Within DFT (r2SCAN), NiAl [Pm-3m] (under a constant hydrostatic pressure of 8 GPa, in tension along [100], other stresses relaxed, stress and strain counted from the hydrostatic state) (remark: past the first instability in r2SCAN) is found to have a strain enthalpy at 70% tensile strain of 1172.5 meV/atom.
Within DFT (r2SCAN), TaN [P-6m2] (WC-type structure, under a constant hydrostatic tension of 2 GPa, in tension along [2-1-10], other stresses relaxed, stress and strain counted from the hydrostatic state) is found to have a strain enthalpy at 15% tensile strain of 328.6 meV/atom, a strain enthalpy at 17.5% tensile strain of 422.8 meV/atom, a strain enthalpy at 20% tensile strain of 521.7 meV/atom, a strain enthalpy at 22.5% tensile strain of 623.2 meV/atom, a strain enthalpy at 25% tensile strain of 725.1 meV/atom and a strain enthalpy at 27.5% tensile strain of 825.6 meV/atom.
Al [Fm-3m] (under a constant hydrostatic pressure of 8 GPa, in tension along [111], other stresses relaxed, stress and strain counted from the hydrostatic state) was studied in DFT (r2SCAN) (remark: past the first instability in r2SCAN), where its strain enthalpy at 20% tensile strain equals 208.3 meV/atom, its strain enthalpy at 22.5% tensile strain equals 249.6 meV/atom, its strain enthalpy at 25% tensile strain equals 291.8 meV/atom, its strain enthalpy at 27.5% tensile strain equals 334.4 meV/atom, its strain enthalpy at 30% tensile strain equals 377.0 meV/atom and its strain enthalpy at 32.5% tensile strain equals 419.1 meV/atom.
Within DFT (r2SCAN), Ge [Fd-3m] (under a constant hydrostatic pressure of 4 GPa, in tension along [100], other stresses relaxed, stress and strain counted from the hydrostatic state) is found to have a strain enthalpy at 15% tensile strain of 164.3 meV/atom, a strain enthalpy at 17.5% tensile strain of 218.1 meV/atom, a strain enthalpy at 20% tensile strain of 276.1 meV/atom, a strain enthalpy at 22.5% tensile strain of 337.5 meV/atom, a strain enthalpy at 25% tensile strain of 400.6 meV/atom and a strain enthalpy at 27.5% tensile strain of 462.3 meV/atom.